Within r²SCAN+rVV10 on rev-vdW-DF2 geometries, an ordered monolayer of the thiol C12H23F3S (R-SH → RS* + ½ H2, R = 12,12,12-trifluorododecyl) on bare Co(0001) (3.81 molecules per nm², 1 per cell) (remark: this kind of calculation missed its lab check; such changes were mostly too negative) is found to have an overlayer-induced change in work function ΔW of -1.14 eV.